Computed values

DFT (PBEsol) run on CoFe6NiPt2 (#99) finished: formation energy per atom = -0.06 eV atom⁻¹
HISS run on HfS8SnV2 (#10), at the lattice parameters of TiV2SnS8 finished: largest on-site spin moment = 1.698 μB
DFT (PBEsol) run on Ag3AuS2 (#155) finished: lowest ω_opt(Γ) (< 0 if imaginary) = 40.60 cm^-1, ε∞ (isotropic average) = 9.161, long-wavelength index of refraction (isotropic average) = 3.027
PET-OMat-S (machine-learned potential) run on Al3As5In4Sb2 (#160) finished: atomic volume = 28.8 Å³ per atom